Relaxed structures from a DFT study of interstitial Zn at the Ga core of the Frank partial of vacancy type in GaAs (F-43m)

They can include metastable forms and reference structures, such as a clean host or a free molecule. Learned potentials proposed many of the starting structures, and made any amorphous part.

The defect in the dipole's cell (As308Ga308Zn), relaxed in r2SCAN:
617
Lattice="21.3215 -21.2769 -1.8854 20.0624 21.2769 1.9412 0 0 16.0337" pbc="T T T"
Ga 26.286 -11.045 0.028
As 26.291 -8.587 0.033
Ga 28.54 -7.621 0.007
As 33.07 -7.459 0.031
Ga 7.864 -6.642 0.044
As 28.515 -5.213 0.023
Ga 24.006 -4.55 0.042
As 7.915 -4.173 0.032
Ga 30.561 -3.889 0.033
As 35.283 -3.741 0.048
Ga 10.278 -3.621 -0.032
Ga 3.354 -2.96 0.031
As 24.091 -2.115 0.043
Ga 29.54 -1.709 0.04
Ga 26.354 -1.24 0.033
As 3.499 -0.475 0.044
As 37.715 -0.361 0.047
As 19.104 -18.348 0.091
Ga 21.49 -17.585 0.094
As 21.58 -15.122 0.073
Ga 23.936 -14.342 0.06
Ga 16.945 -14.107 0.077
As 23.967 -11.879 0.05
As 16.999 -11.642 0.071
Ga 19.345 -10.954 0.065
Ga 12.43 -10.407 0.078
As 19.377 -8.504 0.063
As 12.445 -7.952 0.09
Ga 21.699 -7.76 0.053
Ga 14.814 -7.395 0.059
Ga 35.275 -6.267 0.051
As 21.706 -5.314 0.054
As 14.846 -4.963 0.061
Ga 17.191 -4.333 0.066
Ga 37.641 -2.857 0.055
As 17.242 -1.914 0.088
Ga 19.555 -1.177 0.067
Ga 12.702 -0.599 0.095
Ga 14.953 2.113 0.216
As 12.599 1.732 0.871
Ga 9.469 7.567 1.786
As 7.357 6.182 1.938
As 14.09 7.651 1.924
As 9.531 10.026 1.874
Ga 11.684 11.33 1.912
Ga 27.456 -14.293 2.035
As 27.472 -11.791 2.04
Ga 29.685 -10.627 2.015
As 29.762 -8.165 2.031
Ga 25.15 -7.773 2.04
Ga 31.895 -6.789 2.04
As 25.15 -5.322 2.042
Ga 27.41 -4.398 2.026
As 31.892 -4.279 2.04
As 4.506 -3.839 2.033
Ga 6.894 -3.169 2.034
Ga 34.062 -2.943 2.047
As 27.723 -1.966 2.03
Ga 22.981 -1.253 2.048
As 7.174 -0.655 2.023
As 34.082 -0.315 2.041
Ga 4.814 0.315 2.021
Ga 31.898 0.98 2.029
As 22.963 1.175 2.045
Ga 25.26 1.954 2.033
As 4.966 2.816 2.01
As 32.161 3.468 2.022
Ga 7.373 3.605 2.018
Ga 34.546 4.024 2.024
As 25.295 4.361 2.023
As 18.533 4.519 2.044
Ga 27.635 4.954 2.021
Ga 20.819 5.301 2.026
As 34.651 6.512 2.013
As 27.719 7.378 2.005
As 20.842 7.739 1.993
Ga 30.103 7.865 2.008
Ga 23.155 8.48 1.997
Ga 16.335 8.578 1.963
As 30.123 10.321 1.999
As 23.186 10.922 1.982
As 16.307 11.019 1.951
Ga 25.526 11.601 1.989
Ga 18.611 11.861 1.965
As 25.562 14.048 1.978
As 18.638 14.316 1.956
Ga 20.977 15.1 1.967
As 21.046 17.559 1.96
As 22.677 -18.411 2.103
Ga 17.936 -17.498 2.096
As 25.115 -15.151 2.067
As 18.06 -15.018 2.082
Ga 20.42 -14.283 2.078
As 20.477 -11.819 2.068
As 13.546 -11.341 2.071
Ga 22.812 -11.05 2.057
Ga 15.898 -10.722 2.074
As 22.839 -8.592 2.054
As 15.921 -8.271 2.075
As 8.958 -7.568 2.055
Ga 18.267 -7.628 2.068
Ga 11.308 -6.967 2.064
As 18.292 -5.191 2.071
As 11.324 -4.483 2.07
Ga 20.605 -4.46 2.06
Ga 13.732 -4.119 2.067
As 20.679 -2.023 2.062
As 13.706 -1.724 2.075
Ga 16.082 -1.08 2.081
Ga 38.951 0.448 2.051
As 16.252 1.311 2.093
Ga 18.518 2.09 2.062
Ga 13.991 5.258 2.127
As 11.567 4.743 2.537
As 12.743 1.494 3.387
As 10.846 6.882 3.662
Ga 12.894 8.276 3.906
As 12.89 10.708 3.924
As 15.149 14.244 3.944
As 17.504 17.593 3.949
As 19.971 20.872 3.949
Ga 26.273 -11.044 4.045
As 26.282 -8.584 4.047
As 12.447 -7.942 4.045
Ga 28.515 -7.588 4.028
As 33.075 -7.472 4.043
As 28.501 -5.19 4.037
Ga 24.01 -4.553 4.048
Ga 30.559 -3.887 4.043
Ga 3.354 -2.963 4.029
As 24.093 -2.118 4.05
Ga 29.538 -1.708 4.013
Ga 26.357 -1.245 4.034
As 3.504 -0.479 4
Ga 1.165 0.392 3.995
As 30.54 0.487 4.014
Ga 35.364 0.507 4.044
As 26.374 1.138 4.023
Ga 15.038 2.108 4.029
As 8.552 2.611 4.046
As 35.617 3.04 4.034
Ga 3.746 3.648 3.997
As 28.739 4.138 4.025
As 21.908 4.45 4.038
Ga 31.134 4.479 4.037
Ga 24.212 5.195 4.04
Ga 17.428 5.342 4.047
As 31.21 6.937 4.016
Ga 33.577 7.475 4.022
As 24.268 7.623 4.002
As 17.437 7.774 3.987
Ga 26.607 8.278 3.993
Ga 19.732 8.582 3.999
As 26.64 10.71 3.99
As 19.748 11.03 3.976
Ga 29.015 11.25 4
Ga 15.13 11.767 3.952
Ga 22.073 11.794 3.984
As 22.12 14.249 3.973
Ga 24.473 14.965 3.984
Ga 17.467 15.124 3.957
Ga 19.872 18.395 3.958
As 19.103 -18.349 4.105
Ga 21.489 -17.588 4.108
As 21.578 -15.125 4.086
Ga 23.933 -14.346 4.075
Ga 16.94 -14.114 4.085
As 23.959 -11.881 4.064
As 16.998 -11.648 4.076
Ga 19.344 -10.957 4.073
Ga 12.435 -10.396 4.06
As 19.378 -8.506 4.07
Ga 21.701 -7.762 4.06
Ga 14.811 -7.375 4.085
Ga 7.857 -6.639 4.06
Ga 35.277 -6.269 4.058
As 21.709 -5.316 4.061
As 14.837 -4.939 4.094
Ga 17.187 -4.33 4.077
As 7.9 -4.166 4.064
As 35.283 -3.742 4.051
Ga 37.641 -2.856 4.064
As 17.242 -1.911 4.068
Ga 19.554 -1.171 4.058
Ga 12.707 -0.791 4.135
As 37.714 -0.36 4.055
Ga 8.247 0.109 4.148
As 19.552 1.259 4.094
Ga 21.847 2.017 4.053
As 15.167 4.5 4.088
Ga 10.268 -3.646 4.177
Ga 11.026 3.089 4.252
Ga 28.604 1.829 4.669
As 10.352 -1.227 4.816
Ga 9.555 7.326 5.787
As 9.596 9.875 5.833
As 7.345 6.144 5.901
As 13.991 7.521 5.94
Ga 11.684 11.308 5.926
Ga 27.49 -14.313 6.048
As 27.487 -11.806 6.037
Ga 29.714 -10.667 5.959
As 29.773 -8.188 6.007
Ga 31.893 -6.784 6.039
Ga 27.406 -4.385 6.042
As 31.892 -4.273 6.048
As 4.469 -3.853 6.043
As 27.729 -1.956 6.028
Ga 4.665 0.335 6.031
Ga 31.929 0.878 6.019
As 22.94 1.162 6.049
Ga 25.215 1.916 6.018
As 4.95 2.818 6
As 32.149 3.414 6.033
Ga 7.373 3.597 6.019
Ga 34.527 4.008 6.041
As 25.335 4.341 6.024
Ga 27.664 5.049 6.017
Ga 20.804 5.29 6.044
As 34.645 6.5 6.029
As 27.711 7.448 6.013
As 20.854 7.731 6
Ga 30.106 7.883 6.015
Ga 16.247 8.511 5.981
Ga 23.165 8.479 6.005
As 30.129 10.335 6.006
As 23.187 10.92 5.991
As 16.282 10.973 5.962
Ga 25.531 11.584 5.999
Ga 18.59 11.838 5.975
As 25.561 14.036 5.992
As 18.628 14.3 5.963
Ga 20.969 15.092 5.973
As 21.044 17.554 5.962
As 22.689 -18.41 6.116
Ga 17.921 -17.5 6.106
As 25.133 -15.151 6.076
As 18.054 -15.018 6.092
Ga 20.414 -14.283 6.087
As 20.474 -11.819 6.078
As 13.533 -11.322 6.078
Ga 22.808 -11.048 6.068
Ga 15.895 -10.736 6.08
As 22.838 -8.589 6.065
As 15.922 -8.29 6.077
Ga 25.147 -7.767 6.052
As 8.972 -7.577 6.061
Ga 18.266 -7.633 6.075
Ga 11.357 -7.096 6.077
As 25.149 -5.317 6.053
As 18.29 -5.198 6.077
As 11.409 -4.668 6.084
Ga 20.603 -4.465 6.066
Ga 13.745 -4.016 6.101
Ga 6.835 -3.17 6.065
Ga 34.074 -2.952 6.056
As 20.659 -2.03 6.068
As 13.855 -1.572 6.143
Ga 22.97 -1.266 6.056
Ga 16.203 -1.038 6.089
As 6.924 -0.64 6.084
As 34.124 -0.339 6.053
Ga 38.966 0.445 6.06
As 16.054 1.365 6.136
Ga 18.384 2.106 6.083
As 18.505 4.531 6.072
Ga 13.896 5.074 6.074
As 12.105 3.433 6.386
Ga 28.628 1.797 7.115
As 10.382 -1.192 7.343
As 10.701 6.863 7.844
Ga 12.827 8.2 7.937
As 12.872 10.661 7.937
Ga 26.286 -11.042 8.046
As 26.292 -8.583 8.05
Ga 28.538 -7.61 8.027
As 28.513 -5.199 8.039
As 7.915 -4.174 8.049
Ga 10.278 -3.622 7.986
Ga 3.353 -2.959 8.048
Ga 29.553 -1.69 7.986
Ga 26.374 -1.233 8.041
Ga 8.333 0.205 7.964
Ga 1.161 0.393 8.036
As 30.539 0.492 8.023
As 26.408 1.153 8.01
As 8.584 2.82 8.046
As 35.605 3.029 8.05
Ga 3.765 3.649 8.006
As 28.74 4.092 8.004
As 21.92 4.446 8.041
Ga 31.138 4.477 8.043
Ga 24.223 5.188 8.016
As 31.202 6.936 8.014
Ga 33.566 7.488 8.026
As 24.268 7.617 8.014
As 17.444 7.775 7.982
Ga 26.608 8.268 8.031
Ga 19.738 8.58 7.993
As 26.638 10.701 8.013
As 19.747 11.027 7.981
Ga 29.01 11.245 8.01
Ga 15.11 11.751 7.956
Ga 22.071 11.789 7.991
As 15.144 14.235 7.951
As 22.11 14.243 7.981
Ga 24.459 14.955 7.989
Ga 17.464 15.121 7.963
As 17.508 17.592 7.955
Ga 19.88 18.397 7.964
As 20 20.875 7.955
As 19.101 -18.351 8.108
Ga 21.486 -17.585 8.111
As 21.579 -15.122 8.09
Ga 23.936 -14.341 8.077
Ga 16.941 -14.106 8.094
As 23.967 -11.877 8.067
As 17 -11.64 8.087
Ga 19.345 -10.952 8.082
Ga 12.43 -10.407 8.095
As 19.379 -8.502 8.08
As 12.445 -7.952 8.107
Ga 21.701 -7.757 8.07
As 33.069 -7.455 8.051
Ga 14.814 -7.394 8.076
Ga 7.864 -6.644 8.061
Ga 35.276 -6.267 8.066
As 21.71 -5.311 8.07
As 14.847 -4.963 8.078
Ga 24.011 -4.546 8.058
Ga 17.192 -4.332 8.084
Ga 30.56 -3.876 8.055
As 35.286 -3.748 8.064
Ga 37.642 -2.858 8.07
As 24.107 -2.111 8.054
As 17.246 -1.913 8.106
Ga 19.56 -1.177 8.086
Ga 12.702 -0.602 8.112
As 3.498 -0.474 8.06
As 37.72 -0.363 8.059
Ga 35.363 0.487 8.082
As 19.569 1.254 8.055
Ga 21.866 2.013 8.056
As 15.108 4.517 8.118
Ga 17.383 5.346 8.08
Ga 14.954 2.113 8.234
Ga 10.726 4.358 8.162
As 12.6 1.729 8.886
Ga 9.469 7.569 9.804
As 14.09 7.651 9.941
As 9.531 10.028 9.894
Ga 11.684 11.334 9.93
Ga 29.685 -10.62 10.032
As 29.763 -8.155 10.048
Ga 27.416 -4.372 10.043
As 4.505 -3.838 10.049
As 27.75 -1.933 10.047
As 7.173 -0.655 10.04
Ga 4.813 0.314 10.038
Zn 31.953 0.951 10.046
Ga 28.803 1.667 10.045
Ga 25.295 1.947 10.049
As 4.967 2.816 10.027
As 32.131 3.441 10.038
Ga 7.373 3.605 10.035
Ga 34.504 4.027 10.04
As 25.302 4.354 10.04
Ga 27.644 4.934 10.037
Ga 20.822 5.3 10.043
As 7.357 6.182 9.956
As 34.648 6.514 10.03
As 27.729 7.362 10.022
As 20.843 7.739 10.01
Ga 30.109 7.864 10.025
Ga 23.157 8.477 10.014
Ga 16.334 8.58 9.98
As 30.123 10.32 10.016
As 23.186 10.919 9.999
As 16.306 11.021 9.967
Ga 25.526 11.599 10.006
Ga 18.611 11.862 9.981
As 25.562 14.047 9.995
As 18.637 14.317 9.972
Ga 20.976 15.101 9.983
As 21.045 17.56 9.976
As 22.677 -18.411 10.119
Ga 17.923 -17.501 10.108
As 25.115 -15.15 10.084
As 18.058 -15.019 10.096
Ga 20.419 -14.283 10.094
Ga 27.456 -14.291 10.052
As 20.478 -11.818 10.085
As 27.473 -11.788 10.057
As 13.544 -11.342 10.089
Ga 22.813 -11.047 10.073
Ga 15.897 -10.722 10.091
As 22.842 -8.588 10.07
As 15.921 -8.271 10.092
Ga 25.153 -7.765 10.057
As 8.958 -7.57 10.072
Ga 18.269 -7.627 10.084
Ga 11.308 -6.968 10.081
Ga 31.894 -6.768 10.057
As 25.157 -5.312 10.059
As 18.295 -5.19 10.088
As 11.324 -4.484 10.087
Ga 20.609 -4.459 10.077
As 31.902 -4.258 10.057
Ga 13.733 -4.119 10.084
Ga 6.894 -3.169 10.051
Ga 34.09 -2.916 10.064
As 20.69 -2.022 10.079
As 13.707 -1.724 10.092
Ga 22.998 -1.259 10.065
Ga 16.083 -1.08 10.098
As 34.087 -0.341 10.059
Ga 38.95 0.445 10.069
As 22.991 1.169 10.062
As 16.256 1.312 10.109
Ga 18.522 2.09 10.079
As 18.535 4.519 10.061
Ga 13.991 5.258 10.144
As 11.567 4.744 10.555
As 12.743 1.495 11.402
As 10.846 6.882 11.679
Ga 12.894 8.277 11.922
As 12.89 10.709 11.941
Ga 28.514 -7.577 12.042
Ga 3.353 -2.963 12.046
As 3.503 -0.479 12.017
Ga 1.163 0.392 12.013
Ga 35.363 0.489 12.034
Ga 15.039 2.108 12.043
As 35.605 3.032 12.038
Ga 3.746 3.649 12.013
Ga 31.138 4.476 12.031
As 31.202 6.935 12.039
Ga 33.57 7.474 12.035
As 24.27 7.618 12.018
As 17.436 7.775 12.003
Ga 26.609 8.27 12.007
Ga 19.732 8.583 12.014
As 26.641 10.705 12.004
As 19.747 11.03 11.992
Ga 29.015 11.248 12.018
Ga 15.13 11.768 11.969
Ga 22.073 11.794 12
As 15.148 14.244 11.96
As 22.119 14.25 11.989
Ga 24.472 14.966 12
Ga 17.466 15.125 11.974
As 17.504 17.593 11.966
Ga 19.871 18.395 11.975
As 19.971 20.872 11.966
As 19.103 -18.349 12.116
Ga 21.489 -17.588 12.123
As 21.578 -15.124 12.101
Ga 23.933 -14.345 12.091
Ga 16.941 -14.113 12.098
As 23.96 -11.879 12.08
As 16.999 -11.647 12.092
Ga 19.345 -10.955 12.089
Ga 26.274 -11.041 12.062
Ga 12.436 -10.396 12.077
As 26.283 -8.58 12.063
As 19.38 -8.504 12.086
As 12.447 -7.941 12.062
Ga 21.703 -7.759 12.077
As 33.074 -7.468 12.057
Ga 14.812 -7.375 12.101
Ga 7.857 -6.639 12.076
Ga 35.278 -6.269 12.077
As 21.713 -5.313 12.078
As 28.5 -5.176 12.055
As 14.838 -4.937 12.111
Ga 24.015 -4.548 12.066
Ga 17.189 -4.329 12.093
As 7.9 -4.166 12.08
Ga 30.558 -3.873 12.055
As 35.286 -3.749 12.069
Ga 37.641 -2.857 12.083
As 24.109 -2.113 12.072
As 17.246 -1.91 12.083
Ga 29.551 -1.687 12.1
Ga 19.559 -1.171 12.073
Ga 26.377 -1.238 12.059
As 37.719 -0.362 12.078
As 30.54 0.494 12.069
As 26.408 1.149 12.086
As 19.563 1.26 12.108
Ga 21.861 2.015 12.067
As 8.552 2.611 12.063
As 28.741 4.087 12.071
As 21.912 4.449 12.054
As 15.168 4.501 12.104
Ga 24.217 5.189 12.06
Ga 17.428 5.343 12.062
Ga 10.268 -3.646 12.193
Ga 12.707 -0.791 12.151
Ga 8.246 0.109 12.165
Ga 11.026 3.089 12.268
As 10.352 -1.227 12.832
Ga 28.627 1.796 12.976
Ga 9.555 7.327 13.803
As 9.596 9.877 13.848
As 7.345 6.145 13.918
Ga 11.684 11.312 13.941
Ga 29.714 -10.667 13.973
As 29.773 -8.188 14.019
Ga 4.665 0.335 14.048
As 4.95 2.818 14.017
As 32.149 3.415 14.044
Ga 7.373 3.598 14.035
Ga 34.528 4.008 14.046
As 34.646 6.5 14.041
As 27.711 7.448 14.029
As 13.991 7.521 13.956
As 20.854 7.731 14.015
Ga 30.106 7.884 14.034
Ga 16.247 8.512 13.997
Ga 23.165 8.479 14.019
As 30.13 10.335 14.026
As 23.187 10.92 14.006
As 16.281 10.974 13.979
Ga 25.53 11.584 14.012
Ga 18.59 11.839 13.992
As 25.561 14.036 14.006
As 18.627 14.301 13.981
Ga 20.968 15.092 13.989
As 21.043 17.554 13.979
As 22.689 -18.41 14.131
Ga 17.934 -17.497 14.118
As 25.134 -15.151 14.092
As 18.057 -15.016 14.106
Ga 20.416 -14.282 14.103
Ga 27.49 -14.313 14.065
As 20.475 -11.818 14.094
As 27.487 -11.806 14.053
As 13.536 -11.32 14.094
Ga 22.809 -11.047 14.084
Ga 15.897 -10.734 14.096
As 22.838 -8.589 14.082
As 15.923 -8.29 14.093
Ga 25.147 -7.767 14.069
As 8.972 -7.575 14.078
Ga 18.267 -7.632 14.092
Ga 11.357 -7.095 14.094
Ga 31.893 -6.784 14.054
As 25.15 -5.316 14.072
As 18.29 -5.197 14.094
As 11.41 -4.668 14.101
Ga 20.603 -4.465 14.082
Ga 27.407 -4.385 14.067
As 31.892 -4.273 14.061
Ga 13.745 -4.015 14.117
As 4.469 -3.853 14.059
Ga 6.835 -3.17 14.081
Ga 34.074 -2.953 14.07
As 20.659 -2.03 14.084
As 27.729 -1.956 14.08
Ga 22.97 -1.265 14.072
Ga 16.203 -1.037 14.104
As 6.924 -0.639 14.101
As 34.124 -0.339 14.062
Ga 38.967 0.446 14.076
Ga 31.929 0.878 14.076
As 22.94 1.162 14.07
As 16.053 1.365 14.149
Ga 25.215 1.916 14.078
Ga 18.384 2.106 14.094
As 25.335 4.341 14.051
As 18.505 4.531 14.086
Ga 27.664 5.049 14.053
Ga 13.895 5.073 14.09
Ga 20.804 5.29 14.059
As 13.855 -1.571 14.159
As 12.105 3.431 14.402
As 10.382 -1.191 15.359
Ga 28.604 1.831 15.422
As 10.702 6.861 15.86
Ga 8.334 0.205 15.98
Ga 3.766 3.649 16.022
As 28.739 4.143 16.049
Ga 31.135 4.48 16.037
Ga 24.217 5.194 16.037
As 31.21 6.938 16.037
Ga 33.573 7.49 16.04
As 24.265 7.622 16.03
As 17.444 7.775 15.999
Ga 12.828 8.199 15.953
Ga 26.605 8.275 16.045
Ga 19.738 8.58 16.009
As 12.872 10.66 15.951
As 26.637 10.706 16.027
As 19.748 11.027 15.998
Ga 29.009 11.247 16.028
Ga 15.11 11.751 15.975
Ga 22.071 11.789 16.007
As 15.144 14.235 15.97
As 22.11 14.243 15.997
Ga 24.459 14.955 16.005
Ga 17.464 15.121 15.982
As 17.508 17.592 15.974
Ga 19.88 18.397 15.983
As 20 20.875 15.975
Ga 1.163 0.394 16.053
As 30.539 0.488 16.079
Ga 35.364 0.505 16.071
As 26.374 1.143 16.074
As 19.558 1.253 16.068
Ga 21.851 2.014 16.07
As 8.584 2.82 16.063
As 35.617 3.037 16.054
As 21.916 4.448 16.057
As 15.108 4.517 16.134
Ga 17.383 5.345 16.096
Ga 10.727 4.355 16.177
